Computed values

| crystal | symmetry | case | experiment | theory | remark | result |
|---|---|---|---|---|---|---|
| calcium oxide (CaO) | - | - | a = 4.81 Å (cubic, powder, 298 K, X-ray diffraction), density = 3.32 g/cm³ (theoretical density) | r²SCAN | - | cell length a 4.809 Å; crystal density 3.348 g/cm3; mean nearest-neighbor separation 2.405 Å; average distance from Ca to its 6 nearest neighbors 2.405 Å |
| YAuSTe | R-3m | - | - | LDA | - | mean atomic volume 24 Å³/atom |
| Mn3Al2Nb | #123 | - | - | r²SCAN+rVV10 | - | net magnetization 1.3 Bohr magnetons per atom |
| CdSc2Mg | #123 | - | - | PBEsol | - | ρ(300 K) 36 μΩ·cm |
| Pt3CoFe2 | #10 | - | - | PET-OMat-S (machine-learned potential) | - | isotropic shear modulus μ (Hill approximation) 87.03 GPa; modulus of elasticity (Hill average) 225.9 GPa; Hill-averaged Poisson ratio 0.298; polycrystalline longitudinal elastic wave velocity vl 4.473 km/s; polycrystalline transverse sound velocity 2.400 km/s; θD^el 332.3 K |
| Al2Ag2Se3Te | #5 | (001)-plane biaxial strain: -2% | - | PBEsol | without LO-TO splitting | maximum zone-center phonon frequency (no LO-TO splitting) 358 cm⁻¹ |
| ZnMgTe2 | #115 | ε_biax = +1.5% in the (100) plane, all other strains zero | - | DD-RSH-CAM | - | computed bandgap 2.6 eV |
| Li2ThSnSe4 | P2/m | -3% biaxial strain in the (001) plane | - | rVV10 | - | computed bandgap 0.7 eV |
| GaSF | R3m | at 4 GPa | - | r²SCAN+D3(BJ) | without LO-TO splitting | maximum zone-center phonon frequency (no LO-TO splitting) 650 cm⁻¹ |
| pyrochlore V2Lu2O7 | #227 | P = 6 GPa | V2Lu2O7 (pyrochlore, Fd-3m) at ambient pressure: saturation moment per atom = 0.169 μB (4.2 K) | r²SCAN | - | net magnetization 0.2 Bohr magnetons per atom |
| WTa2Si6 | #21 | - | - | SevenNet-0 (machine-learned potential) | without LO-TO splitting | maximum zone-center phonon frequency (no LO-TO splitting) 375 cm⁻¹ |
| AlY2Mg | #225 | - | - | SG4 | - | mean atomic volume 24 Å³/atom |